{"formula": "4H-SiC(0001) surface with each topmost Si atom terminated by one OH group", "case": "band of the Si-O stretch of O bonded to Hf and Si (mixed with the Si-O stretch of OH bonded to Si; one mode per cell) at the reacting site after the step O-H* + HfCl4 → O-HfCl3* + HCl, 1.0 nm² cell", "xc": "r2SCAN+rVV10", "remark": "an idealized termination; the product may have lower forms", "harmonic frequency [cm-1]": 989, "harmonic band position after H → D exchange [cm-1]": 992}
{"formula": "near-interfacial V_Si center in a HfO₂-on-Si(001) stack", "case": "8.5 Å into the Si from interface 2, the lower (001) face of Si against HfO2, at a site bonded to 4 Si", "xc": "TASK", "remark": "one site in one model; a nearby site is lower; a lower state of another sort isn't counted; the same calculation in HSE06 missed its lab check", "effective U for charge state +1 [eV]": 0.36, "effective U for charge state 0 [eV]": 0.84, "effective U for charge state -1 [eV]": 0.24}
{"formula": "HfZrO₄", "sg": "Pc", "case": "Ta-H pair (Ta_Hf–Hᵢ), net spin 1 μB at charge -1 and 0 μB at charge -2, in a metastable form at charge -1", "xc": "hybrid DFT (HSE06)", "remark": "a lower electronic state was found; the host also self-traps holes; such energies were too low in their lab check", "vertical photoluminescence energy for hole capture at charge -2 [eV]": 3.53}
{"formula": "reaction Al(CH₃)₂Cl* + RuF₅* → Al(CH₃)₂ClF* + RuF₄* on the Al/Ru-terminated RuAl(110) surface", "xc": "harmonic transition-state theory on RPBE//rev-vdW-DF2", "remark": "the path may rise further; only an estimate, as no saddle converged; further bonds break past the saddle", "200 °C forward rate constant per site at unit coverages, log10(k/s⁻¹)": 9.8, "300 °C forward rate constant per site at unit coverages, log10(k/s⁻¹)": 10.1, "400 °C forward rate constant per site at unit coverages, log10(k/s⁻¹)": 10.4}
{"formula": "defect complex of N_O and H near the interface of amorphous HfO₂ on amorphous In₂O₃", "case": "5.5 Å into the amorphous In2O3 from interface 1", "xc": "hybrid DFT (HSE06)", "remark": "one site in one model; one charge is only metastable; the glass itself may hold the carrier; the passivant doesn't stay bonded at the defect; includes a wider rearrangement of the stack; an unsure charge correction; its depth differs with its charge; this method missed its lab check", "(+6/0) charge transition level above the a-In₂O₃ VBM [eV]": 2.54}
{"formula": "gaseous VCl2(OtBu)", "case": "name: (tert-butoxo)dichlorovanadium", "xc": "ωB97M-V//ωB97X-D3(BJ)", "remark": "not checked against measurements", "AIE [eV]": 8.37}
{"formula": "cubic Ni₃Si", "sg": "Pm3̄m", "case": "V dissolved, rich limits set by the pure elements or spontaneous vacancies, ignoring other compounds", "xc": "optB86b-vdW on r2SCAN geometries", "remark": "not checked against measurements", "Ni-rich equilibrium activation enthalpy of interstitial diffusion, with its most stable site as the zero of energy [eV]": 5.34, "Si-rich equilibrium activation enthalpy of interstitial diffusion, with its most stable site as the zero of energy [eV]": 4.41}
{"formula": "polar orthorhombic HfO₂ (space group Pca2_1) with 6.25% of the cations replaced by Y and 3.12% by W", "case": "stress-free, one quasi-random Hf29Y2WO64 cell, single domain, axis 1 the long one and 3 along the polarization as counted from fluorite", "xc": "DFT (LDA)", "remark": "not checked against measurements", "piezoelectric strain coefficient d33 [pm/V]": -2.7, "piezoelectric strain coefficient d31 [pm/V]": -1.7, "piezoelectric strain coefficient d32 [pm/V]": -1.8, "piezoelectric strain coefficient d15 [pm/V]": -1.5, "piezoelectric strain coefficient d24 [pm/V]": 7.8, "piezoelectric strain coefficient d33,f of a laterally clamped film, along c [pm/V]": -3.88}
{"formula": "chlorinated α-Al2O3(0001), with 5.1 terminal Cl and 5.1 bridging OH per nm²", "case": "reaction O-H* + BCl3 → O-BCl2* + HCl (first ligand exchange), 1.37 nm² cell", "xc": "RPBE//r2SCAN+rVV10", "remark": "r2SCAN+rVV10 missed its lab check on barriers; other bonds change too", "reverse barrier from the adsorbed products [eV]": 0.89}
{"formula": "the reaction Rh(CH2CHCHCH2)(Cp)* → Rh(Cp)* + CH2CHCHCH2* on Rh(111) precovered with 10.2 O per nm²", "case": "1.57 nm² cell", "xc": "harmonic transition-state theory on RPBE//rev-vdW-DF2", "remark": "any barrier to entering the layer is left out; DFT didn't follow the whole path; may be too fast, as any rise to the separated fragments isn't counted", "base-10 logarithm of the reaction probability per incident gas molecule at 300 °C, if not blocked by the layer": -18.2}
{"formula": "AlN", "case": "Re substituting for Al, net spin 1 μB at charge -1 and 0 μB at charge -2, in a metastable form at charge -1", "xc": "HISS", "remark": "a lower electronic state was found; such barriers missed their lab check, and real ones can be far lower", "electron capture barrier Eb (classical, CCD, initial charge state q = -1) [eV]": 0.04, "Marcus barrier for conduction-band electron capture by the -1 charge state [eV]": 0.05}
{"formula": "otherwise H-covered Si(110)", "case": "reaction Cl* + H* → HCl(g) (recombinative desorption) at two top atoms that face each other across a trough (Si-Cl and Si-H), 1.25 nm² cell", "xc": "rev-vdW-DF2//r2SCAN+rVV10", "remark": "r2SCAN+rVV10 missed its lab check on barriers", "forward reaction barrier, Ea,fwd [eV]": 2.76, "reverse barrier from the adsorbed products [eV]": -0.07, "energetic span δE, max(Ej − Ei) with state j after state i, desorption included [eV]": 3.07}
{"formula": "aqueous conversion of [Zr(C5H7O2)2(H2O)4]²⁺ (square antiprismatic, singlet, ligand bound by 4 carbonyl O) to [Zr(C5H7O2)2(H2O)3]²⁺ (capped trigonal prismatic, singlet, ligand bound by 4 carbonyl O)", "case": "balanced by liquid water; ligand, in any protonation state: acetylacetonate", "xc": "PBE0-D3(BJ)/SMD//B3LYP-D4 with no outer waters", "remark": "not checked against measurements", "standard Gibbs energy change at 25 °C [kJ mol⁻¹]": 4.2}
{"formula": "unpassivated (101̄0) face of wurtzite ZnO", "case": "ordered monolayer of the phosphonic acid C11H23O3P (R-PO(OH)2 → RPO3H* + H*, R = undec-10-enyl, H* on a surface anion), 3.98 molecules per nm², 2 per cell", "xc": "rev-vdW-DF2", "remark": "not checked against measurements; a proton has passed between the heads, so the equation gives their average form", "reaction energy per molecule relative to the uncoated surface and gas-phase molecules (negative = favorable) [eV]": -3.64, "monolayer formation energy per unit area from the uncoated surface and the gas (negative if favourable) [eV/nm²]": -14.5}
{"formula": "near-interface V_O–H complex for SiO₂ on Si₀.₇₅Ge₀.₂₅(001) pseudomorphically strained to Si", "case": "5.6 Å into the amorphous SiO2 from interface 1", "xc": "hybrid DFT (HSE06)", "remark": "one site in one model", "net spin magnetic moment in charge state +1 [Bohr magnetons]": 0.00, "distance from the H atom to its nearest bonded neighbor, Si, in the +1 charge state [Å]": 1.468, "IAO atomic charge of H for the defect in charge state +1 [e]": -0.19}
{"formula": "vacancy-compensated Sr-doped Pca2₁ Hf₀.₅Zr₀.₅O₂, Sr on 6.25% of cation sites and vacancies on 3.12% of O sites", "case": "(111) film at +2% biaxial strain, one quasi-random Hf15Zr15Sr2O62 cell, uniform polarization reversal with oxygen crossing the cation planes, through Pbcm", "xc": "DFT-PBEsol", "remark": "not checked against measurements; a lower form of the start was found late in this method", "ΔEsw (switching barrier) [meV per formula unit]": 144.9, "energy of the polarization-reversed state with respect to the starting state, for a fixed dopant arrangement [meV per formula unit]": 0.0, "½ΔP on switching, c-axis component [μC cm⁻²]": 66.4}
{"formula": "S-site NH₃ substitutional in a freestanding trigonal-prismatic (2H) WS₂ monolayer", "xc": "hybrid DFT (HSE06)", "remark": "the same atoms are lower as another defect; a lower bound, as the guest's own compounds aren't counted; not checked against measurements", "neutral formation energy, W-rich, with N from N₂ gas and H from H₂ gas [eV]": 0.88, "neutral formation energy, S-rich, with N from N₂ gas and H from H₂ gas [eV]": 2.25}
{"formula": "gaseous Si(allyl)Cl3", "case": "name: (allyl)trichlorosilane", "xc": "binary-encounter-Bethe (BEB) theory on G0W0 levels//ωB97X-D3(BJ)", "remark": "not checked against measurements", "electron-impact total ionization cross section (TICS) at 10 eV [Å²]": 0.00224, "electron-impact total ionization cross section (TICS) at 12 eV [Å²]": 0.305, "electron-impact total ionization cross section (TICS) at 15 eV [Å²]": 2.48, "electron-impact total ionization cross section (TICS) at 20 eV [Å²]": 7.37, "electron-impact total ionization cross section (TICS) at 30 eV [Å²]": 14.2, "electron-impact total ionization cross section (TICS) at 50 eV [Å²]": 19.6}
{"formula": "initially clean amorphous InGaZnO₄ with 7.7 O atoms per nm² replaced by S", "case": "1.16 nm² cell", "xc": "r2SCAN+rVV10", "remark": "a rebuilt layer, which a real surface needn't reach; one patch of a glass that a learned potential made; the slab may be too thin", "mean Bader partial charge of newly added sulfur bonded to 1 gallium and 2 zinc [e]": -0.89, "mean Zn–S bond length for added S bonded to 1 Ga and 2 Zn [Å]": 2.316, "S–Ga bond length averaged over added S with 1 Ga and 2 Zn neighbours [Å]": 2.265}
{"formula": "Zn-W co-doped h-BN-like AlN (12.5% Zn, 4.17% W of cation sites), constrained to be planar", "case": "stress-free, one quasi-random Al40Zn6W2N48 cell", "xc": "DFT-PBEsol", "remark": "not checked against measurements", "ΔE relative to wurtzite [meV per formula unit]": 158.8}
{"formula": "HF-mediated Ge–Si bond scission in the SiGe model cluster GeH₂(SiH₃)-SiH₃ in water", "case": "2 further explicit waters, etchant at 1 mol/L, direct path with no adduct", "xc": "LC-ωPBE-D3(BJ)/SMD//B3LYP-D4", "remark": "this method missed its lab check", "ΔGRC relative to isolated reactants (T = 25 °C) [kJ mol⁻¹]": 30.3, "ΔG(TS) vs. isolated reactants at 25 °C (Ge–F formation, Ge–Si scission, 3 H transfers) [kJ mol⁻¹]": 199.3, "ΔG of the product complex vs. separated reactants (25 °C) [kJ mol⁻¹]": 26.3}
{"formula": "antiferrodistortive SrTiO₃", "case": "Tc substituting for Ti, net spin 2 μB at charge +1 and 3 μB at charge 0", "xc": "HISS", "remark": "depends on the cell's size; may include a distortion of the host itself", "ΔQ (+1/0) [amu^½ Å]": 1.82, "largest atomic displacement between the +1 and 0 charge states [Å]": 0.10}
{"formula": "a shorted capacitor of polar (Pca21) ZrO2 (001) between Ti-ended TiN(111) electrodes", "case": "8 cation planes thick, rock-salt TiN strained to fit the film, abrupt single-domain model, polarization counted from cubic fluorite, polarized from bottom to top, with one O moved from the film's outermost layer into the electrode at the bottom interface, one per 80 Å², neutral cell", "xc": "PBEsol on r2SCAN+rVV10 geometries", "remark": "the same calculation in r2SCAN+rVV10 missed its lab check; an electrode reconstructed; the defect may be spread over several sites", "energy to remove that O from the film and insert it into the electrode [eV]": 0.49}
{"formula": "amorphous Ga-Zn-O with Ga:Zn = 2:1", "case": "O atom (bonded to 2 Ga and 1 Zn; 2.34 Å from the defect) at interstitial H (charge -1; as a hydroxyl; nearest metals Ga at 2.4 Å, Ga at 2.6 Å, Ga at 2.9 Å, Zn at 3.0 Å and Ga at 3.1 Å)", "xc": "LAK on r2SCAN geometries", "remark": "such values missed their lab check; a learned potential made the glass; metals trap two of the electrons", "¹⁷O quadrupole coupling constant (C_Q) [MHz]": 4.61}
{"formula": "aqueous cleavage of the Si-P bond of SiH2(OH)-PH2 (a cluster model of phosphorus-doped silicon) by water (helped by H3PO4)", "case": "3 further explicit waters, etchant at 1 mol/L, associative path", "xc": "LC-ωPBE-D3(BJ)/SMD//B3LYP-D4", "remark": "this method missed its lab check", "ΔGRC relative to isolated reactants (T = 25 °C) [kJ mol⁻¹]": 17.2, "TS1 free energy relative to the separate reactants at 25 °C (2 H transfers) [kJ mol⁻¹]": 65.6, "G(INT1) − G(separated reactants) at 25 °C with the bond intact [kJ mol⁻¹]": 47.4, "relative free energy of TS2 at 25 °C (Si-O bond formation, separated reactants taken as zero) [kJ mol⁻¹]": 60.7, "ΔG(IM2) relative to isolated reactants (adduct, T = 25 °C) [kJ mol⁻¹]": 32.3, "ΔG of the product complex vs. separated reactants (25 °C) [kJ mol⁻¹]": -42.9}
{"formula": "alpha-quartz SiO₂", "case": "Ga-Ge pair (Ga_Si–Ge_Si), charge +1, spin 1, about C1 symmetry, nucleus: O with 1 Si at 1.70 Å and 1 Ga at 1.90 Å, 2.84 Å from the atom with the most spin", "xc": "PBEsol on HSE06 geometries", "remark": "not a gapped ground state in this method", "Fermi contact hyperfine coupling a_iso of ¹⁷O [MHz]": -8.46, "axial component of the ¹⁷O hyperfine tensor, (A∥ − A_iso)/2 [MHz]": -31.7, "electric quadrupole interaction constant eQV_zz/h of O-17 [MHz]": -4.24, "atomic spin population (Voronoi partitioning) [electrons]": 0.482}
{"formula": "Si-C bond oxidation by H₂O₂(aq) (low-k organosilicate, cluster model Si(OSiH₃)₂(OH)-CH₃)", "case": "3 further explicit waters, etchant at 1 mol/L, multistep oxidation", "xc": "LC-ωPBE-D3(BJ)/SMD//B3LYP-D4", "remark": "this method missed its lab check", "ΔGRC relative to isolated reactants (T = 25 °C) [kJ mol⁻¹]": 27.6, "ΔG of the adduct intermediate with respect to the separate reactants at 25 °C [kJ mol⁻¹]": 113.7, "Gibbs energy of the second transition state relative to the separated reactants, C–O forms, Si–C breaks, O–O breaks and H transfer, 25 °C [kJ mol⁻¹]": 199.8, "ΔG of the product complex vs. separated reactants (25 °C) [kJ mol⁻¹]": -302.3}
{"formula": "monolayer MoSe2", "case": "etch step ClF3(g) → ClF2 (near the surface, with no covalent bond to it) + F (on 1 Se), where the ClF2 is held as an anion (ClF3 breaking its Cl-F bond), 1.51 nm² cell", "xc": "rev-vdW-DF2//r2SCAN+rVV10", "remark": "not checked against measurements", "E(TS) − E(adsorbed reactants) [eV]": 0.13, "transition-state energy minus the sum of the isolated reactant energies [eV]": -0.37, "Ea,rev [eV]": 0.67}
{"formula": "a single Ga adatom on Ir(100)", "xc": "transition-state theory on r2SCAN+rVV10", "remark": "this method missed its lab check on barriers", "hop frequency per pathway in the easiest direction at 25 °C [s⁻¹]": 0.0031, "hop frequency per pathway in the easiest direction at 100 °C [s⁻¹]": 3.7, "hop frequency per pathway in the easiest direction at 250 °C [s⁻¹]": 12000, "hop frequency per pathway in the easiest direction at 400 °C [s⁻¹]": 1.1e+06}
{"formula": "bare TiN(100)", "case": "adsorbed product of the step BH3 → BH2* + H*, coverage 0.86 per nm²", "xc": "r2SCAN on r2SCAN+rVV10 geometries", "remark": "the product may have lower forms", "work function (WF) of the surface with the adsorbed species [eV]": 3.52}
{"formula": "amorphous In-Ga-O with In:Ga = 1:2", "case": "O atom (bonded to 3 Ga; 2.98 Å from the defect) at interstitial H (charge +1; as a hydroxyl; nearest metals Ga at 2.6 Å, Ga at 2.6 Å, Ga at 2.7 Å, Ga at 3.1 Å and In at 3.3 Å)", "xc": "DFT (r2SCAN)", "remark": "such values missed their lab check; a learned potential made the glass; includes a lasting rearrangement of the glass", "¹⁷O quadrupole coupling constant (C_Q) [MHz]": 6.11, "electric field gradient asymmetry parameter": 0.34}
{"formula": "the reaction Al(CH3CH(CH2)CH3)(EtCp)* → Al(CH3CH(CH2)CH3)* + (EtCp)* on Al-terminated Ni2Al3(10-11)", "xc": "harmonic transition-state theory on optB88-vdW//rev-vdW-DF2", "remark": "the same calculation in rev-vdW-DF2 missed its lab check on barriers; no saddle, as the path falls straight to the products", "log10 of the backward rate constant in site⁻¹ s⁻¹ at 300 °C and unit coverages": 4.0}